DFT-HSE06 gives Ti₅Si in Cmmm, no. 65 a calculated band-gap energy of 0.00 eV.

rev-vdW-DF2 gives W₆S₃O in Amm2, no. 38 an average DOS within approximately ±0.2 eV of the Fermi level of 0.737 states/eV per atom.

M06-HF predicts that barium platinate in P6₃22, no. 182 has a calculated band-gap energy of 10.50 eV.

DFT-r2SCAN predicts that Ba₂Zn₇Cd in P4̄m2, no. 115 (ε_[110] = +2%, uniaxial) has an average volume per atom of 22.8 Å3/atom.

r²SCAN+rVV10 predicts that W3Ta7 in C2/m (on the lattice of Nb3Ta7) has an average DOS within approximately ±0.2 eV of the Fermi level of 0.955 states/eV per atom.

rVV10 gives C₂H₅N₃O₃ in Cc, no. 9 (P = 1 GPa) (remark: doubtful) an orientationally averaged effective hole mass (harmonic average) of 3.372 m₀.

N12 gives ScNi₇O₁₂ in Im3̄, no. 204 an average DOS within approximately ±0.4 eV of the Fermi level of 0.664 states/eV per atom and a maximum site-projected spin moment of 0.002 μ_B.

DFT-PBEsol predicts that BaCdZn₂ in R3m, no. 160 has an average DOS within approximately ±0.2 eV of the Fermi level of 0.739 states/eV per atom, a mean Fermi velocity ⟨vF⟩ of 4.139 10⁵ m/s, a VRH shear modulus G of 17.02 GPa, a Hill Young's modulus EH of 44.61 GPa, a C11 of 80.32 GPa and a C12 of 27.10 GPa.

DFT (LDA) gives La₂GeBr₂ in P3̄m1, no. 164 (remark: doubtful: the gap is so narrow that the bands may be inverted) a me* of 0.28 m₀.

MACE-MPA-0 (machine-learned potential) gives AlAsO4 in C2 a S-wave velocity of the polycrystalline material of 2.989 km/s and a Debye temperature ΘD from the average sound velocity of 376.9 K.

DFT-PBEsol predicts that lanthanum zirconate in P2₁, no. 4 has an εs of 30.1. In experiments on La2Zr2O7 (Fd-3m), the static permittivity is 25 (ceramic).

vdW-DF2 predicts that CaSbO₃ in R3̄, no. 148 (+3% [112̄0]/[0001] shear strain) has a calculated smallest direct gap of 1.380 eV.

DFT-PBEsol predicts that MnPd₅ in Amm2, no. 38 (ε_[100] = -0.75%, uniaxial) has a maximum distance from Pd to its first-shell neighbors of 2.752 Å and an average lateral strain of 0.259 %.

DFT-r2SCAN gives MgZn₄Se₄Te in Imm2, no. 44 ((001)-plane biaxial strain: -3.6%) a ΔE vs. the undeformed cell of 15.86 meV per atom and a ⟨σ∥⟩ (tension positive) of -2.988 GPa.

SevenNet-0 (machine-learned potential) gives lanthanum lutetium oxide in Pm3̄m, no. 221 an average volume per atom of 15.1 Å3/atom.

PBEsol+D3(BJ) gives KAlSe₂ in I4/mcm, no. 140 ((001)-plane biaxial strain: -2.4%) an average volume per atom of 22.7 Å3/atom.